DFT results

Bi4MgO9 (space group P2/c, No. 13); r²SCAN; magnetic moment per atom: 0.0 μB/atom